{"compound": "wurtzite aluminum nitride", "space_group": "P63mc", "system": "chromium-for-aluminum substitution, charge +1, spin 1, about C3v symmetry, nucleus: Al with 4 N at 1.88 to 1.92 Å, 4.95 Å from the atom with the most spin", "method": "r²SCAN on HSE06 geometries", "remark": "the isotropic part lacks core polarization", "²⁷Al isotropic hyperfine coupling constant [MHz]": 0.09, "axial part b of the aluminum-27 hyperfine interaction (A∥ = A_iso + 2b) [MHz]": 0.14}